Calculated properties

Within r²SCAN, Ag6AuMg5 in Immm, No. 71 is found to have a volume-specific absorption cross-section σ_abs/V of a small sphere in H₂O (400–700 nm) of 18 μm²/μm³ and a volume-specific absorption cross-section σ_abs/V of a small sphere in H₂O (700–1350 nm) of 1.4 μm²/μm³. Within r²SCAN, MoW2 in Fmmm, No. 69 is found to have a C11 of 537 GPa, a C12 of 191 GPa, a C13 of 187 GPa, a C22 of 499 GPa, a C23 of 225 GPa and a C33 of 499 GPa. vanadium (V) in Fd-3m, No. 227 was studied in r²SCAN, where its 3d orbital population per V atom (occupied states) equals 4.0 and its occupied V 3d band centre relative to EF equals -1.14 eV. Within r²SCAN, CuGaO4Rh in Imma, No. 74 is found to have a Cu–O nearest-neighbor distance of 1.97 Å, a Ga–O nearest-neighbor distance of 1.98 Å and a Rh–O nearest-neighbor distance of 2.03 Å.